compound  symmetry  experimental value  theory  remark  energy of formation [eV/atom]
intermetallic Sr₂PdAg  No. 160  -  r²SCAN+D3(BJ)  -  -0.32
K3RbGe2As4  Cm  -  DFT-LDA  doubtful: it includes the strain energy of another functional's geometry  -0.39
Ga₄AlP₂Bi₃  No. 8  -  PET-MAD-S 1.6 (machine-learned potential)  -  -0.16
lithium iron bromide LiFeBr₄  No. 82  -  AM05  -  -0.85
As4SOSe4  Cm  -  rVV10  -  -0.25
chromium tin sulfide CrSnS₂  No. 166  -  GGA-PBEsol  not the ground state  -0.56
potassium iridium sulfide KIrS₂  No. 160  -  r²SCAN  -  -0.87
intermetallic AuAg  No. 164  Ag0.5Au0.5 (alloy, Fm-3m): formation enthalpy -0.95 kcal/mol (solid solution)  r²SCAN  -  -0.03
intermetallic NbRhCu  No. 107  -  revTPSS  doubtful: it includes the strain energy of another functional's geometry  -0.17
intermetallic Y₃Fe₂Zn  No. 123  -  PET-OMat-S (machine-learned potential)  -  0.00
scandium bismuth sulfide ScBiS  No. 129  -  PET-OMat-S (machine-learned potential)  -  -0.88
Cd2ZnF6  P-3m1  -  GGA-PBEsol  -  -2.05
Zn2InN  P63/mmc  -  r²SCAN  -  0.19
intermetallic Zr₂Sn  No. 140  -  r²SCAN  -  -0.51
tungsten tantalum boride W₂TaB₂  No. 127  -  SevenNet-0 (machine-learned potential)  -  -0.46
tin cobalt germanide SnCoGe  No. 216  -  MS0  -  -0.11
gallium aluminum arsenide GaAl₂As₃  No. 31  -  GGA-PBEsol  -  -0.39
PbMg₃SeTe₃  No. 156  -  r²SCAN  -  -0.93
zirconium palladium silicide ZrPd₂Si₂  No. 139  -  DFT-LDA  -  -0.87
magnesium zirconium oxide MgZrO₃  No. 161  -  SCAN  doubtful: it includes the strain energy of another functional's geometry  -3.49
Mg2ZnSSeTe  C2  -  HSE  -  -1.14
intermetallic V₆PtGa  No. 200  -  HSE  -  -0.40
intermetallic AuPd₂Zn  No. 139  -  GGA-PBEsol  -  -0.34
Y4AlGa3O12  P-1  -  DFT-LDA  doubtful: it includes the strain energy of another functional's geometry  -3.23